Calculated properties

EAM (force field) predicts that FeCoNi2 in I4/mmm has a bulk modulus B of 161 GPa.
N12 gives HfTiNbPb in P4mm a bulk modulus B of 120 GPa.
MACE-MPA-0 (machine-learned potential) predicts that tetragonal Mg-Ti-Pb compound Mg$_{2}$TiPb in P4/mmm has a bulk modulus B of 54 GPa.
rVV10 gives monoclinic C$_{6}$N$_{4}$ (tetracyanoethylene) in P2$_{1}$/c a bulk modulus B of 11 GPa.